Formula  Space group  System  Method  Result  lab value
CsLa2AgHgTe5  P21/c  -  r2SCAN  density 6.02 g/cm³; energy above competing phases 39 meV/atom; cohesive energy 3.54 eV/atom  -
PtSe2  R-3m  -  r2SCAN+D4  density 7.73 g/cm³; energy above competing phases 35 meV/atom  PtSe2 (P-3m1): density 9.53 g/cm³
magnesium titanium tantalum nitride MgTi3Ta2N6  C2/m  -  PBEsol  density 8.73 g/cm³; energy above competing phases 73 meV/atom; states at Fermi level 0.32 per eV per atom  -
Li3AgIn4Se4S4  R3m  -  r2SCAN+rVV10  density 5.32 g/cm³; energy above competing phases 34 meV/atom; cohesive energy 3.52 eV/atom  -
LiAgH2  Cmme  no spin  r2SCAN  density 5.14 g/cm³; cohesive energy 2.35 eV/atom; states at Fermi level 0.032 per eV per atom  -
lead hafnium tin oxide Pb10Hf3Sn7O30  R3  -  r2SCAN+rVV10  density 9.56 g/cm³; energy above competing phases 25 meV/atom; cohesive energy 5.23 eV/atom  -
Al4Si3N8  P3m1  -  r2SCAN  density 3.23 g/cm³; energy above competing phases 243 meV/atom; cohesive energy 5.67 eV/atom  -
SrAuO2  C2/m  -  r2SCAN  density 8.31 g/cm³; energy above competing phases 47 meV/atom; cohesive energy 4.39 eV/atom  -
silver telluride Ag2Te3  R-3m  -  r2SCAN  density 7.68 g/cm³; energy above competing phases 81 meV/atom; cohesive energy 2.49 eV/atom; states at Fermi level 0.54 per eV per atom  -
SrYZr2N4  R-3m  -  r2SCAN  density 6.23 g/cm³; energy above competing phases -12 meV/atom; cohesive energy 6.34 eV/atom; states at Fermi level 0.17 per eV per atom  -
cesium magnesium thallium germanide Cs6MgTl6Ge6  R-3  -  r2SCAN  density 5.38 g/cm³; energy above competing phases 53 meV/atom; cohesive energy 2.38 eV/atom  -
TiNbB4  P6/mmm  -  r2SCAN  density 5.73 g/cm³; energy above competing phases -6 meV/atom; cohesive energy 6.91 eV/atom; states at Fermi level 0.26 per eV per atom  -
barium strontium bismuth fluoride BaSr2BiF4  P4mm  -  r2SCAN  density 5.59 g/cm³; energy above competing phases 27 meV/atom; cohesive energy 4.84 eV/atom; states at Fermi level 0.10 per eV per atom  -
potassium gallium nitride K3Ga2N3  Cmcm  -  r2SCAN  density 2.66 g/cm³; energy above competing phases 212 meV/atom; cohesive energy 2.98 eV/atom; states at Fermi level 0.09 per eV per atom  -
MgTe (magnesium telluride)  R-3m  -  r2SCAN  density 4.79 g/cm³; energy above competing phases 61 meV/atom; cohesive energy 2.99 eV/atom  MgTe (hexagonal, P63mc): density 3.86 g/cm³; MgTe (phase not stated): cohesive energy 132 kcal/mol (four-coordinate structure)
CsLi3Mg3Bi2Se2  I-4m2  -  r2SCAN+rVV10  density 4.55 g/cm³; energy above competing phases 37 meV/atom; cohesive energy 2.91 eV/atom  -